Simulation summary

[r²SCAN] cubic CoAl (space group No. 221), bromine trapped by the aluminum vacancy, Br coordination: 8 Co + 6 Al (remark: run without spin, though r2SCAN would give the crystal moments): smallest ħω of the three localized Br modes in a rigid host lattice = 12 meV, second-lowest of the three local vibrational mode energies of Br (host atoms fixed) = 12 meV, highest of the three localised-mode energies of bromine (frozen host) = 12 meV